Within harmonic transition-state theory on rev-vdW-DF2, the reaction Co(iPr-amd)2* → Co(CH3CH(CH3)NC(CH3)NC(CH3)CH3)(iPr-amd)* + H* on Co/Si-terminated CoSi(100) (iPr-amd: N,N'-diisopropylacetamidinate) (remark: this method missed its lab check on barriers) is found to have a log10 of the backward rate constant in s⁻¹ (300 °C, per site at unit coverages) of 10.1 and a log10 of the reaction probability per collision from the gas (300 °C) of 0.0.

P42/nmc tetragonal Hf0.5Zr0.5O2, Sr on 3.12% of cation sites, compensating O vacancies on 1.56% of O sites (clamped to the polar phase's (111) plane at -2% biaxial strain, in its own lowest orientation, one quasi-random Zr16Hf15SrO63 cell) was studied in r2SCAN+rVV10 (remark: the tetragonal cell is distorted, and is tetragonal only on average), where its volume per cation site equals 33.32 Å³ and its mean in-plane stress (positive if tensile) equals -3.9 GPa.

Within TASK on r2SCAN geometries, InP (F-43m) with Mg on 1.56% of the In sites (3.1×10²⁰ cm⁻³) (periodic array of neutral dopants, at the undoped r2SCAN+rVV10 lattice, no spin-orbit coupling) (remark: not checked against measurements) is found to have a shift of the valence band edge on doping (aligned at the host's cores) of 0.023 eV, a spectral weight kept by the valence band edge of 99 %, a share of the valence band edge on Mg of 0.1 %, a shift of the conduction band edge on doping (aligned at the host's cores) of 0.040 eV, a spectral weight kept by the conduction band edge of 98 % and a share of the conduction band edge on Mg of 0.1 %.

The band of the O-H stretch of OH bonded to two Al (the higher in wavenumber of 2 such; 2 modes per cell) at the reacting site before the step O-H* + MoOCl4 → O-MoOCl3* + HCl on hydroxylated α-Al2O3(0001) surface with 15.3 bridging OH groups per nm² (1.4 nm² cell) was studied in DFT (PBEsol) (remark: not checked against measurements), where its infrared intensity (per cell, field normal to the surface) equals 24 km/mol.